compound & symmetry & case & method & remark & result \\
\hline
ordered In0.25Ga0.75Se0.75S0.25 & Pm & free-standing 2D crystal, layer count 1 & r2SCAN+D3(BJ) & - & formation energy per atom -0.64 eV atom⁻¹ \\
Pd3Au8 & C2/m & - & PET-MAD-S 1.6 (machine-learned potential) & - & cell volume per atom 17.0 Å3/atom \\
(10-11) GdGa2 surface & P6/mmm & 10.8 Å thick & PBEsol & - & mean nearest-neighbour distance 2.631 angstrom; slab thickness between the outermost nuclei 8.764 angstrom; closest atom–atom distance 2.422 angstrom \\
NbSnSe4 & C2/m & - & rev-vdW-DF2 & - & mean density of states in a window of roughly ±0.2 eV centred on E_F 0.440 states/eV per atom \\
CuGePS & R3m & - & r²SCAN & - & a 3.747 angstrom; lattice parameter c 18.46 angstrom; theoretical density 4.420 g/cm3; mean nearest-neighbour distance 2.215 angstrom; closest atom–atom distance 2.210 angstrom \\
ordered NbWS2.5Te1.5 & P3m1 & neutral antisite S on the Te sublattice (site 2 of 3), 36-atom supercell & r2SCAN+D3(BJ) & - & mean density of states in a window of roughly ±0.4 eV centred on E_F 0.426 states/eV per atom \\
Y3PdCu2 & P4/mmm & neutral Y vacancy (next to 4 Cu and 4 Pd), 24-atom cell & rMS-RPBEl & - & mean density of states in a window of roughly ±0.4 eV centred on E_F 0.713 states/eV per atom \\
tungsten diphosphide & C2/m & substitutional Ag impurity at the W site, on 1 of 12 sublattice sites & HSE06 & - & mean density of states in a window of roughly ±0.4 eV centred on E_F 0.220 states/eV per atom \\
Cr2Rh3Pt4 & C2/m & - & TM & not the ground state & magnetic moment per atom 0.40 μB per atom \\
SrAlVO5 & C2/c & neutral missing O atom (3-fold site), 32-atom supercell & r2SCAN+D3(BJ) & - & net magnetic moment of the simulation cell (spin only) 2 μB; largest on-site spin moment 0.766 μB \\
Sr2IrPt3Ga4 & P-4m2 & - & r2SCAN+D3(BJ)+SOC & - & mean density of states in a window of roughly ±0.4 eV centred on E_F 0.393 states/eV per atom \\
TaSi3C4 & P3m1 & - & optB88-vdW & doubtful: the average over energy may be far from the value at the Fermi level itself, and can even change the other way & mean density of states in a window of roughly ±0.4 eV centred on E_F 0.277 states/eV per atom \\
ordered LiZn0.5Cd0.5As & P-4m2 & - & LDA & - & theoretical band gap 0.34 eV \\
zircon lutetium orthovanadate & - & substitutional P impurity at the O site, 4.17% P substitution & r²SCAN & - & net magnetic moment of the simulation cell (spin only) 1 μB; largest on-site spin moment 0.362 μB \\
(11-20) InGa2B2P5 surface & R3m & 3.6 Å thick & r²SCAN & - & theoretical band gap 1.84 eV \\
CrMo3Fe16Rh4 & P-43m & - & MACE-MPA-0 (machine-learned potential) & - & cell volume per atom 12.2 Å3/atom \\
(110) Ni3Ga2Al surface & P4/mmm & 6.1 Å thick & r2SCAN+rVV10 & - & theoretical band gap 0.00 eV \\
Sc2Hf2Co3 & R-3m & - & r²SCAN & - & formation energy per atom -0.20 eV atom⁻¹ \\
TiPdNiGa & F-43m & neutral Ga vacancy, 32-atom cell & PBEsol & - & mean density of states in a window of roughly ±0.4 eV centred on E_F 0.773 states/eV per atom \\
(110) FePt5Zn4 surface & P4/mmm & 4.0 Å thick & HISS & - & theoretical band gap 0.00 eV \\
(10-10) Ti5Co7 surface & P-3m1 & 8.2 Å thick & MEAM (force field) & - & E_surf 2.73 J/m² \\
Pd6Au5Ag & P2/m & - & r²SCAN & - & cell volume per atom 16.1 Å3/atom \\
zinc blende gallium(III) nitride & - & neutral missing N atom, 32-atom supercell, Ga-rich conditions & LDA & doubtful: it includes the strain energy of another functional's geometry & formation energy E_f 2.82 eV \\
Co2AlSi2 & P-3m1 & Ir substituting for Co, 1 in 18 & HSE06 & doubtful: it includes the strain energy of another functional's geometry & substitution energy -0.64 eV \\